Simulation summary

Q: What does MACE-MPA-0 (machine-learned potential) give for SiO2 (P6222) (+1.6% biaxial strain in the (10-10) plane)?
A: The strain-induced change in total energy is 4.791 meV per atom and the ⟨σ∥⟩ (tension positive) is 3.419 GPa.

Task: estimate the PET-OMAD-S (machine-learned potential) result for LiC (Immm) (-1.5% biaxial strain in the (100) plane).
Answer: strain-induced change in total energy 2.430 meV per atom and ⟨σ∥⟩ (tension positive) -2.318 GPa